Calculated properties

Task: estimate the r2SCAN meta-GGA result for the (100) surface of Heusler Co2TiSn (Fm-3m) (ending in 2 Co over TiSn).
Answer: WF 4.07 eV

Q: What does r2SCAN+rVV10 give for the (1 1 0) surface of La<sub>3</sub>ZnO (Imma, orthorhombic) (La termination above LaZn)?
A: The WF is 3.10 eV.